Within r2SCAN+rVV10//PBE0-D3(BJ), the gas-phase reaction SiCl3CH2CHCH2 → CH2CHCH2Cl + SiCl2 (remark: not checked against measurements) is found to have a molar reaction enthalpy at 298 K of 324.0 kJ mol⁻¹.

Within r2SCAN-D4//ωB97X-D3(BJ), the gas-phase reaction HfCl4 + SiH3OSiOSiH3 → Hf(SiCl(OSiH3)2)Cl3 (second reactant: a molecular model of a twofold Si, which is a silylene; surface modeled: silica) (remark: not checked against measurements) is found to have a ΔH of reaction at 298 K of -49.0 kJ mol⁻¹.

Within PBE0-D3(BJ), the gas-phase reaction Nb(NtBu)(NEt2)3 → Nb(NtBu)H(NEt2)2 + EtN=CHMe (remark: not checked against measurements) is found to have an enthalpy change of the reaction at 298 K of 169.4 kJ mol⁻¹ and a reaction entropy at 298 K and 1 bar of 196 J/(mol K).

the gas-phase reaction Ru(Me-amd)2(CO)2 + H2 → RuH(Me-amd)(CO)2 + HMe-amd (Me-amd: N,N'-dimethylacetamidinato) was studied in ωB97M-V//PBE0-D3(BJ) (remark: not checked against measurements), where its enthalpy change of the reaction at 298 K equals 50.8 kJ mol⁻¹, its Gibbs free energy of reaction at 298 K and 1 bar equals 29 kJ mol⁻¹, its Gibbs free energy of reaction at 500 K and 1 bar equals 11 kJ mol⁻¹ and its Gibbs free energy of reaction at 700 K and 1 bar equals -6 kJ mol⁻¹.

Within r2SCAN+rVV10//PBE0-D3(BJ), the gas-phase reaction Ti(CH3CH(CH3)O)4 → Ti(CH3CH(CH3)O)3 + CH3CH(CH3)O (remark: not checked against measurements) is found to have a molar reaction enthalpy at 298 K of 409.1 kJ mol⁻¹.

Within ωB97M-V//PBE0-D3(BJ), the gas-phase reaction WO2F → WOF + O (remark: not checked against measurements) is found to have a molar reaction enthalpy at 298 K of 671.3 kJ mol⁻¹.

the gas-phase abstraction Co(acac)2 + H → Co(CH3C(O)CHC(CH2)O)(acac) + H2 (acac: acetylacetonate) was studied in ωB97M-V//ωB97X-D3(BJ) (remark: this method missed its lab check on transition metals' reaction enthalpies), where its ΔH of reaction at 298 K equals -37.1 kJ mol⁻¹, its ΔG_rxn (100 °C, 1 bar) equals -44.8 kJ mol⁻¹, its ΔG_rxn (200 °C, 1 bar) equals -47.3 kJ mol⁻¹, its ΔG_rxn (300 °C, 1 bar) equals -50.0 kJ mol⁻¹ and its ΔG_rxn (400 °C, 1 bar) equals -52.8 kJ mol⁻¹.

the gas-phase reaction ZrCl3(OMe) → ZrHCl3 + HCHO was studied in CCSD(T)//PBE0-D3(BJ) (remark: not checked against measurements), where its enthalpy change of the reaction at 298 K equals 289.7 kJ mol⁻¹.

the gas-phase reaction between HfCl₄ and atomic H yielding HfCl₃ and HCl by abstraction was studied in CCSD(T)//ωB97X-D3(BJ) (remark: the same calculation in ωB97M-V missed its lab check on transition metals' reaction enthalpies; strong spin-orbit coupling is left out), where its ΔH of reaction at 298 K equals 70.1 kJ mol⁻¹.

Within ωB97M-V//PBE0-D3(BJ), the gas-phase reaction SiEtCl3 → SiHCl3 + C2H4 (remark: not checked against measurements) is found to have an enthalpy change of the reaction at 298 K of 150.1 kJ mol⁻¹, a Gibbs free energy of reaction at 298 K and 1 bar of 106 kJ mol⁻¹, a Gibbs free energy of reaction at 500 K and 1 bar of 75 kJ mol⁻¹ and a Gibbs free energy of reaction at 700 K and 1 bar of 45 kJ mol⁻¹.

the reaction MoCl₅(g) + Si₂H₆(g) → Mo(SiH₃)Cl₄(g) + SiH₃Cl(g) was studied in PW6B95-D3(BJ)//ωB97X-D3(BJ) (remark: not checked against measurements), where its ΔH of reaction at 298 K equals -55.6 kJ mol⁻¹.

Within PW6B95-D3(BJ)//ωB97X-D3(BJ), the gas-phase proton-transfer reaction TaBr₅ + CH₃OH → Ta(CH₃O)Br₄ + HBr (remark: the same calculation in ωB97M-V missed its lab check on transition metals' reaction enthalpies) is found to have a ΔH of reaction at 298 K of -36.3 kJ mol⁻¹.

Within r2SCAN-D4//PBE0-D3(BJ), the gas-phase reaction SiMe4 + H2S → SiMe3(SH) + CH4 (remark: not checked against measurements) is found to have an enthalpy change of the reaction at 298 K of -69.4 kJ mol⁻¹.

Within RPBE//PBE0-D3(BJ), the gas-phase reaction WO2Cl2 → WOCl2 + O (remark: not checked against measurements; a ground state's spin is unsure) is found to have a molar reaction enthalpy at 298 K of 692.2 kJ mol⁻¹.

the gas-phase reaction PH2(SMe) → PH + MeSH was studied in r2SCAN-D4//PBE0-D3(BJ) (remark: not checked against measurements), where its enthalpy change of the reaction at 298 K equals 227.0 kJ mol⁻¹.

the gas-phase reaction Si(CH3)2(N(CH3)2)2 + Si(NH2)(OSiH3)3 → Si(CH3)2(N(CH3)2)(NHSi(OSiH3)3) + HN(CH3)2 (second reactant: a molecular model of an amino group on oxide; surface modeled: silicon oxynitride) was studied in ωB97M-V//ωB97X-D3(BJ) (remark: not checked against measurements), where its ΔH of reaction at 298 K equals -29.2 kJ mol⁻¹, its ΔG_rxn (100 °C, 1 bar) equals -10.9 kJ mol⁻¹, its ΔG_rxn (200 °C, 1 bar) equals -6.8 kJ mol⁻¹, its ΔG_rxn (300 °C, 1 bar) equals -2.8 kJ mol⁻¹ and its ΔG_rxn (400 °C, 1 bar) equals 1.1 kJ mol⁻¹.

the gas-phase reaction Sn(iPr)4 → SnH(iPr)3 + propene was studied in ωB97M-V//PBE0-D3(BJ) (remark: not checked against measurements), where its enthalpy change of the reaction at 298 K equals 91.8 kJ mol⁻¹, its Gibbs free energy of reaction at 298 K and 1 bar equals 37 kJ mol⁻¹, its Gibbs free energy of reaction at 500 K and 1 bar equals -2 kJ mol⁻¹ and its Gibbs free energy of reaction at 700 K and 1 bar equals -40 kJ mol⁻¹.

the gas-phase reaction Al(CH3CH(CH2)CH3)2(iPr-amd) → Al(CH3CH(CH2)CH3)(iPr-amd)(CH3) + CH3CHCH2 (iPr-amd: N,N'-diisopropylacetamidinate) was studied in RPBE//PBE0-D3(BJ) (remark: not checked against measurements), where its molar reaction enthalpy at 298 K equals 28.1 kJ mol⁻¹.

Within ωB97M-V//PBE0-D3(BJ), the gas-phase reaction Al(CH3CH(CH2)CH3)Br2 → Al(CH3CHCH2)Br2 + CH3 (remark: not checked against measurements) is found to have a molar reaction enthalpy at 298 K of 331.2 kJ mol⁻¹.

Within PBE0-D3(BJ), the gas-phase reaction Ag(dmap) + H2O → Ag(OH) + Hdmap (dmap: 1-dimethylamino-2-propoxo) (remark: not checked against measurements) is found to have an enthalpy change of the reaction at 298 K of 35.0 kJ mol⁻¹ and a reaction entropy at 298 K and 1 bar of 24 J/(mol K).

Within ωB97M-V//PBE0-D3(BJ), the gas-phase reaction Zn(OtBu)2 + H2S → Zn(OtBu)(SH) + tBuOH (remark: not checked against measurements) is found to have an enthalpy change of the reaction at 298 K of -55.9 kJ mol⁻¹, a Gibbs free energy of reaction at 298 K and 1 bar of -66 kJ mol⁻¹, a Gibbs free energy of reaction at 500 K and 1 bar of -74 kJ mol⁻¹ and a Gibbs free energy of reaction at 700 K and 1 bar of -83 kJ mol⁻¹.

the gas-phase reaction SiCl(CH3)3 → Si(CH2)(CH3)2 + HCl was studied in ωB97M-V//PBE0-D3(BJ) (remark: not checked against measurements), where its molar reaction enthalpy at 298 K equals 327.1 kJ mol⁻¹.

Within PW6B95-D3(BJ)//ωB97X-D3(BJ), the vapor-phase exchange reaction of ZrF₄ with SiH₃N(CH₃)₂ yielding Zr(N(CH₃)₂)F₃ and SiH₃F (remark: not checked against measurements) is found to have a ΔH of reaction at 298 K of 19.2 kJ mol⁻¹.

the gas-phase reaction Hdmap → CH3N(CH2)CH3 + CH3CHOH (Hdmap: 1-dimethylamino-2-propanol) was studied in CCSD(T)//PBE0-D3(BJ) (remark: not checked against measurements), where its molar reaction enthalpy at 298 K equals 337.3 kJ mol⁻¹.